Simulation summary

H-type WSe2/MoSe2 heterobilayer with AbA/CbC stacking (bottom/top), sites lettered from the bottom, anions in capitals, strained to a common lattice, in an applied vertical field D/ε0, positive upward, atoms held fixed, steps are vacuum above minus below, without the applied field's own drop | r2SCAN+rVV10 (remark: not checked against measurements) | dipole potential step at E_ext = 2 V/nm: 2187.1 mV